First-principles data

Crystal & Space group & Case & Functional & Remark & Result & experiment \\
\hline
Cu2GeTe3 & Imm2 & Cd_{Cu} defect, 25% Cd substitution & r²SCAN & - & density of electronic states g(E) within roughly 0.4 eV on either side of the Fermi level 0.183 states/eV per atom & - \\
PbS & P63/mmc & (11-20) surface, thickness t = 8.1 Å & vdW-DF-cx & - & conduction band minimum below the vacuum level 3.67 eV & PbS (Fm-3m): electron affinity 4.6 eV (300 K) \\
wolframite-type GaTaO4 & P2/c & Bi substituting for Ga, 1 in 4 & LDA & doubtful: it includes the strain energy of another functional's geometry & energy of substitution 2.79 eV & - \\
HfTi5C3 & C2/m & neutral V_{C} defect (site 4 of 4), pure-element reservoirs, 36-atom supercell & r²SCAN & - & ΔE_f 2.80 eV & - \\
Co6ZrSi4 & P-6m2 & - & r²SCAN & - & lattice parameter along the a axis 6.463 Å; lattice constant c 3.545 Å & - \\
stannite Ag2ZnSnS4 & - & Nb_{Ag} defect, substituted fraction x = 1/10 & HSE06 & doubtful & energy of substitution 1.35 eV & - \\
NbCo4Ni & F-43m & W_{Nb} defect, substituted fraction x = 1/4 & AM05 & - & density of electronic states g(E) within roughly 0.4 eV on either side of the Fermi level 1.508 states/eV per atom; spin polarization ratio near the Fermi energy -53.52 %; net spin magnetization integrated over the cell 16.18 Bohr magnetons; maximum site-projected spin moment 1.062 Bohr magnetons & - \\
Sc5Ge3 & P63/mcm & Sn_{Ge} defect, substituted fraction x = 1/12 & BEEF-vdW & - & density of electronic states g(E) within roughly 0.4 eV on either side of the Fermi level 0.683 states/eV per atom & - \\